First-principles data

Crystal; Symmetry; System; Theory; Theoretical band gap [eV]; experiment
ZnF2; Fm-3m; -; HSE06@PBE; 5.78; ZnF2 (P42/mnm): band gap 7.0 eV
GaAl3PAs3; #160; (11-20) facet, 4.0 Å film; PBE+D3(BJ); 1.98; -